Calculated properties

Formula	Space group	Theory	Result
HfMo2S8	P-3m1	HSE06+D3	electron effective mass m* 0.66 mₑ
Rb₃AgH₄	Imm2, #44	r2SCAN	volume 22.0 Å³ per atom